Computed values

crystal; symmetry; system; functional; result
Mg-Y-Sc compound MgY2Sc; P4/mmm; (110) facet, 5.0 Å film; DFT-PBEsol; electronic density of states near the Fermi level (within about 0.2 eV) 2.161 states/eV per atom
YScTa2O8 (yttrium scandium tantalum oxide); P2; -; DFT-r2SCAN; "average distance between Y and its 8 nearest neighbours 2.445 Å; average distance between Sc and its 8 nearest neighbours 2.389 Å"
LaSO; Cmce; (110) surface, 10.7 Å film; DFT-PBEsol; valence band maximum below the vacuum level 3.5 eV
Ta5Nb3C2N2; P3m1; neutral Ta vacancy (site 3 of 5), 48-atom cell, from the pure elements; DFT-PBEsol; E_form 3.2 eV